According to DFT-PBE, the (112̄0) trigonal InGaAl₂P₄ surface (P3m1, trigonal) (3.9 Å thin film) has a CBM depth below vacuum of 3.61 eV.